ThCr2Si2-type BaRh2As2, Ru_{Rh} center, 25% Ru doping by AM05 -> DOS within ~0.4 eV of EF 0.567 states/eV per atom
ZrTaNb4N6 (P3m1) by HSE12s -> DOS within ~0.4 eV of EF 0.185 states/eV per atom
V3C2 (R-3c, #167), neutral H_{i} center, 40-atom supercell by HSE06 -> DOS within ~0.4 eV of EF 0.416 states/eV per atom
Ti3Nb3Ge4 (Amm2, #38) by LDA -> DOS within ~0.4 eV of EF 0.476 states/eV per atom
Ti2Ni9Sb (P4/mmm, #123), Si_{Sb} center, 1 out of 4 by SOGGA -> DOS within ~0.4 eV of EF 0.436 states/eV per atom
Fe2P-type Pt2Ge by LDA -> DOS within ~0.4 eV of EF 0.257 states/eV per atom
Ti7Cu3Al4 (P4mm, #99) by LAK -> DOS within ~0.4 eV of EF 0.869 states/eV per atom
ordered Sn0.5Ge0.4375Si0.0625 (P3m1, #156), neutral v_{Sn} center (site 4 of 8), 48-atom supercell by HSE06 -> DOS within ~0.4 eV of EF 0.155 states/eV per atom
ordered TaSe1.5Te0.5 (P-6m2, #187), As_{Se} center (site 3 of 3), 1 out of 18 by SOGGA -> DOS within ~0.4 eV of EF 0.750 states/eV per atom
Ni2InSn (Pmm2, #25) by HSE06 -> DOS within ~0.4 eV of EF 0.349 states/eV per atom
δ′-niobium nitride (P6_3/mmc, #194), Rh_{Nb} center, 1 out of 18 by r²SCAN+rVV10 -> DOS within ~0.4 eV of EF 0.208 states/eV per atom
BaTeSe2 (P4mm, #99) by rMS-RPBEl -> DOS within ~0.4 eV of EF 0.253 states/eV per atom
TaWN (P31m, #157) by LAK -> DOS within ~0.4 eV of EF 0.413 states/eV per atom
SrCuO2 (Cmcm), Re substituting for Cu, 1 in 8 by r²SCAN+D3(BJ) -> DOS within ~0.4 eV of EF 0.131 states/eV per atom, spin polarization near EF -9.88 %, total spin moment per cell 2.026 Bohr magnetons, largest local spin magnetic moment μ_spin 0.512 Bohr magnetons
TiCuAl6 (P4/mmm, #123) by HSE06 -> DOS within ~0.4 eV of EF 0.411 states/eV per atom
Ti3CrAl2C2 (P3m1), Sc substituting for Ti (site 3 of 3), 1 in 12 by HSE06 -> DOS within ~0.4 eV of EF 0.319 states/eV per atom
K2TiNbO6 (P4mm, #99), Mn_{Ti} center, 1 out of 4 by PBEsol -> DOS within ~0.4 eV of EF 0.239 states/eV per atom, spin polarization near EF 15.85 %, total spin moment per cell 0.289 Bohr magnetons, largest local spin magnetic moment μ_spin 0.294 Bohr magnetons
L11 PtCu (R-3m, #166), Au_{Pt} center, 1 out of 16 by WC -> DOS within ~0.4 eV of EF 0.515 states/eV per atom
Zr2Pd2Ag2InAl (P-4m2, #115), neutral Al_{Zr} center (14-fold site), 32-atom supercell by PBEsol -> DOS within ~0.4 eV of EF 0.457 states/eV per atom
Hf4IrCo3 (R-3m, #166) by PBEsol -> DOS within ~0.4 eV of EF 0.924 states/eV per atom, spin polarization near EF -8.50 %, largest local spin magnetic moment μ_spin 0.801 Bohr magnetons
Ba2AuIn3Al4 (P-4m2, #115) by HISS -> DOS within ~0.4 eV of EF 0.296 states/eV per atom
Y2RuFeSi2 (P-4m2, #115), Ge_{Si} center, 1 out of 8 by HSE06 -> DOS within ~0.4 eV of EF 0.482 states/eV per atom
U2Ni12P7 (P-6, #174) by r2SCAN -> DOS within ~0.4 eV of EF 0.775 states/eV per atom, spin polarization near EF 19.94 %, largest local spin magnetic moment μ_spin 2.053 Bohr magnetons
Te3P4 (C2/m, #12) by rev-vdW-DF2 -> DOS within ~0.4 eV of EF 0.278 states/eV per atom
Au5AgGa (P4/mmm, #123), Al_{Ga} center, 1 out of 4 by HSE06 -> DOS within ~0.4 eV of EF 0.242 states/eV per atom
LiBa5Nb4O15 (R-3m, #166) by HSE06 -> DOS within ~0.4 eV of EF 0.140 states/eV per atom
Pt5Ni3 (P4/mmm, #123) by LDA -> DOS within ~0.4 eV of EF 1.628 states/eV per atom, spin polarization near EF -19.81 %, largest local spin magnetic moment μ_spin 0.541 Bohr magnetons
Sr3Ag2Fe2O5S2 (I4/mmm, #139), neutral v_{O} center (site 2 of 2), 28-atom supercell by r2SCAN (remark: not the ground state) -> DOS within ~0.4 eV of EF 0.162 states/eV per atom, spin polarization near EF -73.70 %, total spin moment per cell 17.5 Bohr magnetons, largest local spin magnetic moment μ_spin 3.733 Bohr magnetons
MgYAu4Al2 (R-3m, #166), neutral v_{Mg} center, 32-atom supercell by r2SCAN -> DOS within ~0.4 eV of EF 0.348 states/eV per atom
Sc2AlN (P63/mmc) by PBEsol -> DOS within ~0.4 eV of EF 0.587 states/eV per atom, G_VRH 78.80 GPa, Hill-averaged Young's modulus 191.5 GPa, elastic stiffness c11 220.3 GPa, elastic stiffness c12 64.26 GPa, elastic stiffness c13 52.29 GPa
SrNi2Si2 (I4/mmm), neutral Sr vacancy, 25-atom cell by PBEsol -> DOS within ~0.4 eV of EF 0.622 states/eV per atom
ordered Ta0.8125Nb0.1875 (Amm2, #38) by HSEsol -> DOS within ~0.4 eV of EF 1.093 states/eV per atom